Calculated properties

Within r2SCAN, BeCdSi2P4 (space group I-4) is found to have a calculated band gap of 1.6 eV.
Within r2SCAN+rVV10, a neutral tantalum vacancy (Vac_Ta) (site 2 of 5) in trigonal Ta5VCN5 (space group P3m1) (pure-element reservoirs, 48-atom supercell) is found to have a ΔE_f of 4.0 eV.
Within r2SCAN+SOC, the (11-20) surface of Ti4C2AsP (space group P-6m2) (6.3 Å film) is found to have a work function of 4.0 eV.
Bismuth replacing indium (Bi_In) in wurtzite InAs (space group P63mc) (1 out of 18) was studied in r2SCAN+D3(BJ), where its calculated energy separation between the highest filled and lowest empty states equals 0.000 eV.
Neutral antisite indium on the gallium sublattice (In_Ga) (site 2 of 3) in rhombohedral InGa5Sb6 (space group R3) (pure-element reservoirs, 24-atom supercell) was studied in PBEsol, where its ΔE_f equals 0.2 eV.
Within LDA, the (11-20) surface plane of rhombohedral Cd5STe4 (space group R3m) (4.5 Å thin film) is found to have a calculated smallest valence-to-conduction band gap at the same k-point of 2.047 eV.
Within HSE03, the (001) surface plane of monoclinic Mg5Pd6Sn (space group P2/m) (13.2 Å thin film) is found to have a calculated band gap of 0.0 eV.
Within PBEsol, Al substituting for Zn in K2NaZnF6 (space group I4/m) (1 in 4) is found to have a near-Fermi-level density of states (DOS, window half-width ≈ 0.4 eV) of 0.540 states/eV per atom.